Computed values

Task: estimate the HSE06 result for Al2(CN2)3 (R-3c, #167).
Answer: volume 10.7 Å³ per atom

Task: estimate the r2SCAN, from the optical spectrum result for Ho3MgBi5 (P6_3/mcm, #193).
Answer: plasma energy of the free electrons 2.81 eV

Q: What does r2SCAN+U give for Tl2NiGeO6 (P21/c)?
A: The shear modulus is 76 GPa and the Young's modulus is 199 GPa.

Task: estimate the r2SCAN result for the (001) surface of Ti6SiC4 (Cmcm).
Answer: surface energy 2.27 J/m²